Computed values

* Ag3Cu7 in P4/mmm, (110) surface, 8.0 Å film: r²SCAN+rVV10 (remark: doubtful) E$_{vac}$ − E$_{F}$ 4.68 eV
* (001)-oriented Ca$_{4}$PdIn surface in C2/c, monoclinic, t$_{film}$ = 8.4 Å: DFT (PBEsol) E$_{vac}$ − E$_{F}$ 2.89 eV
* (10$\bar{1}$0)-oriented Sc$_{3}$Ru$_{2}$PdIn$_{3}$ surface in P$\bar{6}$2m, hexagonal, t$_{film}$ = 6.6 Å: MS-PBEl E$_{vac}$ − E$_{F}$ 3.56 eV
* YHfPt4Ga2 in P-6m2, (11-20) surface, 4.3 Å film: HISS E$_{vac}$ − E$_{F}$ 4.29 eV
* RuZn4 in I4/m, (110) surface, 4.4 Å film: r2SCAN meta-GGA E$_{vac}$ − E$_{F}$ 3.41 eV
* (110)-oriented Pt$_{4}$NiAg surface in P4/mmm, tetragonal, t$_{film}$ = 3.9 Å: HSE06 hybrid DFT (remark: doubtful) E$_{vac}$ − E$_{F}$ 5.27 eV
* NiHfAs$_{2}$, (001) thin film, thickness ≈ 13 Å, indices referred to the ordered cell: DFT (PBEsol) E$_{vac}$ − E$_{F}$ 4.72 eV
* Fe6SiGe2 in P-62m, (10-10) surface, 22.3 Å film: r2SCAN meta-GGA E$_{vac}$ − E$_{F}$ 4.64 eV
* (010)-oriented Pb$_{5}$SnTe$_{6}$ surface in C2/m, monoclinic, t$_{film}$ = 6.8 Å: DFT (PBEsol) E$_{vac}$ − E$_{F}$ 4.20 eV
* TaPt$_{2}$S$_{2}$Se$_{4}$ in Cm, monoclinic, two-dimensional structure, thickness of 2 layers: v2-sregTM (remark: doubtful) E$_{vac}$ − E$_{F}$ 4.91 eV
* (10$\bar{1}$0)-oriented MnPtF$_{6}$ surface in R$\bar{3}$, rhombohedral, t$_{film}$ = 6.0 Å: DFT (PBEsol) (remark: not the ground state) E$_{vac}$ − E$_{F}$ 7.64 eV
* Ta5W2 in R-3m, (0001) surface, 13.0 Å film: HISS E$_{vac}$ − E$_{F}$ 3.73 eV
* (010)-oriented ordered Ge$_{2.5}$Si$_{1.5}$C surface in Imm2, orthorhombic, t$_{film}$ = 5.4 Å: HSE06 hybrid DFT E$_{vac}$ − E$_{F}$ 4.70 eV
* (100)-oriented TiVO$_{3}$ surface in P2$_{1}$/m, monoclinic, t$_{film}$ = 9.1 Å: HSE06 hybrid DFT (remark: doubtful) E$_{vac}$ − E$_{F}$ 4.76 eV
* CdPSe$_{2}$S, bromine-for-selenium substitution in a sheet, 1/12 substitution: HSE06 hybrid DFT (remark: doubtful) E$_{vac}$ − E$_{F}$ 5.75 eV
* Sc2NiAg in P4/mmm, (110) surface, 6.7 Å film: BEEF-vdW E$_{vac}$ − E$_{F}$ 3.55 eV
* (110)-oriented LiTaCoGa surface in F$\bar{4}$3m, cubic, t$_{film}$ = 6.2 Å: r²SCAN+rVV10 E$_{vac}$ − E$_{F}$ 3.58 eV
* PdGeS$_{3}$, iron-for-palladium substitution in a sheet, 1/4 substitution: DFT (PBEsol) E$_{vac}$ − E$_{F}$ 5.13 eV
* Zr4NiZn3 in P4/mmm, (110) surface, 11.5 Å film: DFT-LDA E$_{vac}$ − E$_{F}$ 4.19 eV
* Ti$_{2}$VSn, (110) thin film, thickness: approx. 12 Å, indexing: ordered cell, substitution: Pb for outermost Sn: BEEF-vdW (remark: doubtful: the cells may be in different spin or electronic states, so their differences needn't come from the stated change) E$_{vac}$ − E$_{F}$ 4.47 eV
* (001)-oriented CaAs$_{2}$ surface in Pnma, orthorhombic, t$_{film}$ = 10.4 Å: DFT-LDA E$_{vac}$ − E$_{F}$ 3.77 eV
* neodymium cobalt boride NdCo2B2 in I4/mmm, (100) surface plane, 3.5 Å film: rMS-RPBEl (remark: doubtful) E$_{vac}$ − E$_{F}$ 2.59 eV
* (110)-oriented La$_{5}$CS$_{4}$ surface in I4/m, tetragonal, t$_{film}$ = 12.9 Å: vdW-DF2 E$_{vac}$ − E$_{F}$ 2.88 eV
* (001)-oriented ordered Ba$_{0.75}$Sr$_{0.25}$ surface in Cmcm, orthorhombic, t$_{film}$ = 13.7 Å: vdW-DF-cx E$_{vac}$ − E$_{F}$ 0.65 eV
* Hf$_{2}$Ta$_{3}$, (001) thin film, ~9 Å thick ({433} of the parent cubic lattice), outermost Hf replaced by Zr: vdW-DF3-opt1 E$_{vac}$ − E$_{F}$ 3.50 eV
* Y2PtAs2, (11-20) film, about 8 Å thick (on the ordered crystal's own axes), with Ag for the outermost Pt: HSE06 hybrid DFT E$_{vac}$ − E$_{F}$ 3.53 eV
* MgPd5Ag4 in P4/mmm, (101) surface, 12.3 Å film: DFT (PBEsol) (remark: doubtful) E$_{vac}$ − E$_{F}$ 4.57 eV
* MnPt2Ni9 in P-3m1, (0001) surface, 6.2 Å film: PBEsol+SOC E$_{vac}$ − E$_{F}$ 5.24 eV
* (010)-oriented TiNbNi surface in Ima2, orthorhombic, t$_{film}$ = 6.1 Å: r2SCAN meta-GGA E$_{vac}$ − E$_{F}$ 3.49 eV
* (110)-oriented Sc$_{5}$SnBi$_{4}$ surface in I4/m, tetragonal, t$_{film}$ = 13.2 Å: DFT (PBEsol) E$_{vac}$ − E$_{F}$ 4.40 eV
* LaCuGa in P-62m, (10-10) surface, 12.2 Å film: r²SCAN+SOC E$_{vac}$ − E$_{F}$ 2.72 eV
* (11$\bar{2}$0)-oriented KZrTe$_{2}$ surface in R3m, rhombohedral, t$_{film}$ = 8.1 Å: optB88-vdW E$_{vac}$ − E$_{F}$ 3.50 eV